Computed values

Crystal	Symmetry	Functional	Shear modulus [GPa]	Young's modulus [GPa]
BaGe₂Mg₄	Cmmm	PBEsol	34	82
C₂ScTa	R-3m	r2SCAN+rVV10	191	456
AgZnGaTe3	P-4	r2SCAN+rVV10	20	52
Ni₃Se₈	R-3	r²SCAN	41	100
Mo₂Nb₂W	Cmcm	r²SCAN	95	252
N₁₁Pr₃Si₆	P4bm	r2SCAN+rVV10	109	267
Ti5Nb3	Pmm2	r²SCAN	31	87
GeMnPd	P-62m	r²SCAN	36	97